First-principles data

When SrC₂N₂S₂ in C2/c is calculated with GLLB-SC (remark: doubtful), the hole mass (harmonic mean over directions) is 1.733 m_e.
When Ga₅P₃As₂ in R3m is calculated with r2SCAN meta-GGA, the hole mass (harmonic mean over directions) is 0.204 m_e.
When MgCd₃S₄ in Amm2 is calculated with r2SCAN meta-GGA, the hole mass (harmonic mean over directions) is 0.488 m_e.
When Cu₂AlGaO₄ in P-3m1 is calculated with DFT (PBE) (remark: doubtful), the hole mass (harmonic mean over directions) is 4.126 m_e.
We ran DFT (PBE) on witherite (barium carbonate) in Pnma (remark: doubtful) and found that its hole mass (harmonic mean over directions) is 3.528 m_e.
When HfSiC₂ in R3m is calculated with DFT (PBEsol) (remark: doubtful), the hole mass (harmonic mean over directions) is 1.155 m_e.
We ran DFT (PBE) on Mg₂CdIn₂SiO₈ in Cm (-1.6% equibiaxial strain in (001)) (remark: doubtful) and found that its hole mass (harmonic mean over directions) is 2.123 m_e.
When Sn₄Se₅S₃ in Cm (+1% equibiaxial strain in (010)) is calculated with r2SCAN meta-GGA (remark: doubtful), the hole mass (harmonic mean over directions) is 0.676 m_e.
When Ga₂SeS in R3m ([1-100], [0001] shear strain component = +3.38%) is calculated with DFT (PBE), the hole mass (harmonic mean over directions) is 0.308 m_e.
We ran DFT-LDA on ScGaO₃ in R3c and found that its hole mass (harmonic mean over directions) is 1.943 m_e.
When TlGaAlP₃ in Imm2 is calculated with DFT (PBE), the hole mass (harmonic mean over directions) is 0.183 m_e.
We ran rVV10 on Ge2SbInSe5 in P3m1 (remark: doubtful) and found that its hole mass (harmonic mean over directions) is 0.336 m_e.
We ran r2SCAN meta-GGA on KBiHf2O6 in Pmm2 (+3% uniaxial strain along [010], other dimensions held) (remark: doubtful) and found that its hole mass (harmonic mean over directions) is 1.789 m_e and its energy relative to the unstrained cell is 9.284 meV/atom.
We ran DFT (PBEsol) on chromous oxide in P4₂/mmc (-0.8% equibiaxial strain in (001)) (remark: doubtful) and found that its hole mass (harmonic mean over directions) is 6.288 m_e.
When PdBr2 in C2/c is calculated with PBE+D3(BJ), the hole mass (harmonic mean over directions) is 1.625 m_e.
When cubic perovskite yttrium monoaluminate is calculated with DFT (PBEsol), the hole mass (harmonic mean over directions) is 0.723 m_e, the shear modulus (Hill average) is 148.2 GPa, the Young's modulus (Hill average) is 361.9 GPa, the elastic constant C11 is 404.6 GPa and the elastic constant C12 is 121.9 GPa.